[r²SCAN+rVV10] Ba2LaYSe4 (P2/m): width of hyperbolic range = 0.00 eV, mean interband ε2 from 800 to 2500 nm = 1.9
[r2SCAN] Mg2Zn2Ga7 (C2/m): interband ε2 (3 eV) = 11, interband ε2 (5 eV) = 2.3
[r2SCAN] La4GeSb (P21/m): largest spin moment within a sphere = 0.18 μB
[r2SCAN] CrMn2GeN (I4/mcm): formation energy = -0.38 eV per atom